Calculated properties

RbSbTe2 (R-3m) by an optimally tuned hybrid with spin-orbit coupling -> calculated VBM–CBM gap 1.0 eV
MnNi6AlH2 (Fm-3m) by r2SCAN -> maximum local magnetic moment 3.80 μB, saturation magnetic polarisation J_s 0.66 T, magnitude of the spin polarisation P at the Fermi energy 43 %, energy advantage of parallel spin alignment over the best alternative arrangement 66 meV per magnetic atom
Li4HgAs2 (P63/mmc) by r2SCAN -> magnetization M 0.0 Bohr magnetons per atom
Cs3PtI (Pm-3m) by r2SCAN+rVV10 -> theoretical density 4.54 g/cm³, decomposition energy ΔE_d (compound minus competing phases) 138 meV/atom, cohesive energy E_c 2.63 eV per atom
Rb2LiVO4 (Cmc21) by PBE -> theoretical density 3.43 g/cm³, decomposition energy ΔE_d (compound minus competing phases) -41 meV/atom, cohesive energy E_c 4.88 eV per atom
K2Ni2CrF9 (P4mm) by PBE -> maximum local magnetic moment 2.29 μB, saturation magnetic polarisation J_s 0.00 T, magnitude of the spin polarisation P at the Fermi energy 0.0 %, energy advantage of parallel spin alignment over the best alternative arrangement -85 meV per magnetic atom
Ba3CoO4 (P21/m) by r2SCAN+U -> mean atomic volume 19 Å3/atom
Co(OH)3 (Cm) by r2SCAN+U+rVV10 -> enthalpy of formation -1.1 eV per atom; vs measured: Co(OH)3 (phase not stated): formation enthalpy -174.6 kcal/mol (298 K)
Ba4Nb4O11 (P4/mmm) by r2SCAN -> maximum local magnetic moment 0.61 μB, saturation magnetic polarisation J_s 0.10 T, magnitude of the spin polarisation P at the Fermi energy 8 %, energy advantage of parallel spin alignment over the best alternative arrangement 12 meV per magnetic atom
La3V2N6 (I4/mmm) by PBE -> rigidity modulus 83 GPa, Young's modulus of elasticity 210 GPa
LuMgV2O6 (P1) by r2SCAN+U -> decomposition energy ΔE_d (compound minus competing phases) 76 meV/atom
CuPtAsS2 (Cmc21) by PBE -> theoretical density 7.37 g/cm³, decomposition energy ΔE_d (compound minus competing phases) -43 meV/atom, cohesive energy E_c 4.02 eV per atom, density of states at the Fermi level 0.07 per eV per atom; vs measured: CuPtAsS2 (daomanite, Ama2): density 7.57 g/cm³